Task: estimate the HSE06-D3(BJ)//r2SCAN+rVV10 result for the etch step (*O)SiF3 + HF(g) → *OH + SiF4(g) (HF breaking the last Si-O back bond; once the site has reacted with 1 HF) on α-quartz SiO2(0001) with 9.7 geminal silanols per nm² (1.44 nm² cell) (remark: not checked against measurements).
Answer: adsorption energy before reaction (negative if bound) -0.48 eV, net reaction energy including product desorption, relative to the separated reactants -0.24 eV, energy of reaction from the isolated reactants to the adsorbed products, without desorption -0.47 eV and energy change on desorption of the gaseous product 0.23 eV